SrZnBiF in P4/nmm by r2SCAN meta-GGA → unit-cell edge length a 4.369 Å, unit-cell parameter c 9.546 Å
Sn2ZnO3 in Pmn21 by r2SCAN+D3(BJ) → unit-cell edge length a 3.312 Å, unit cell dimension b 4.701 Å, unit-cell parameter c 14.09 Å, ρ 5.312 g cm⁻³, nearest-neighbor distance averaged over all atoms 1.990 Å, mean interlayer distance 4.701 Å
Zr5Si3 in Fmmm, Mo_{Zr} center (14-fold site), 1/20 substitution by r2SCAN meta-GGA → unit-cell edge length a 9.783 Å, unit cell dimension b 9.787 Å, unit-cell parameter c 12.62 Å, average of the 14 shortest interatomic distances from the doping site 3.005 Å, volumetric strain based on volume per atom -1.133 %
Ta2CrSe4Te2 in P3m1, Cl_{Se} center (site 4 of 4), doped with 6.25% chlorine by rVV10 (remark: doubtful) → unit-cell edge length a 3.501 Å, unit-cell parameter c 20.50 Å, average of the 3 shortest interatomic distances from the doping site 2.660 Å, volumetric strain based on volume per atom 0.029 %
La3RuTe in C2/m, Br_{Te} center, 1/6 substitution by r2SCAN meta-GGA (remark: doubtful: the cells may differ in a second way, such as a distortion that only some of them made, so their differences needn't come from the stated change) → unit-cell edge length a 12.23 Å, unit cell dimension b 4.503 Å, unit-cell parameter c 11.78 Å, average of the 9 shortest interatomic distances from the doping site 3.575 Å, volumetric strain based on volume per atom 1.406 %
Ca3PdAl3Ge2 in P-62m by r2SCAN meta-GGA → unit-cell edge length a 6.964 Å, unit-cell parameter c 4.370 Å, ρ 4.096 g cm⁻³, nearest-neighbor distance averaged over all atoms 2.803 Å, average distance from Ca to its 15 nearest neighbors 3.291 Å
CaRuPd2Ga4 in R-3m, Sr_{Ca} center, 1/4 substitution by r2SCAN meta-GGA → unit-cell edge length a 4.221 Å, unit-cell parameter c 27.36 Å, average of the 6 shortest interatomic distances from the doping site 3.155 Å, volumetric strain based on volume per atom 1.421 %
Ca9Bi3N2 in P-3m1 by r2SCAN meta-GGA → unit-cell edge length a 6.994 Å, unit-cell parameter c 8.579 Å
Sr5RhAg2 in P-1, Pt_{Rh} center, 1/4 substitution by r2SCAN meta-GGA → unit-cell edge length a 7.511 Å, unit cell dimension b 8.409 Å, unit-cell parameter c 9.885 Å, average of the 6 shortest interatomic distances from the doping site 3.007 Å, volumetric strain based on volume per atom 0.553 %
Ba2Au2SnAs in P-6m2, Zn_{As} center, 1/4 substitution by r2SCAN meta-GGA → unit-cell edge length a 4.677 Å, unit-cell parameter c 9.464 Å, average of the 3 shortest interatomic distances from the doping site 2.627 Å, volumetric strain based on volume per atom -0.021 %
Sr4MoAlO8 in Cmmm by r2SCAN meta-GGA → unit-cell edge length a 5.406 Å, unit cell dimension b 12.65 Å, unit-cell parameter c 5.460 Å
CdGeAs2 in Fdd2 by r2SCAN meta-GGA → unit-cell edge length a 8.465 Å, unit cell dimension b 8.472 Å, unit-cell parameter c 11.29 Å, ρ 5.495 g cm⁻³, nearest-neighbor distance averaged over all atoms 2.497 Å, average distance from Ge to its 4 nearest neighbors 2.446 Å [experiment: CdGeAs2 (amorphous): density 5.35 g/cm³ (298 K)]